Simulation summary

At the DFT-r2SCAN level, interstitial carbon near the interfaces of SiO2 on the polar basal faces of 4H-SiC (4H-SiC(0001) Si-face/SiO2 interface 1, site 0.5 Å on the 4H-SiC side, 2 C and 1 Si bonds at charge +2 vs. 1 C and 3 Si bonds at charge -2) (remark: one site in one model; shallow levels aren't counted; a lower state of another sort isn't counted) shows a stable charge with the Fermi level at the VBM of 4H-SiC of 2 e and a stable charge with the Fermi level at the CBM of 4H-SiC of -1 e.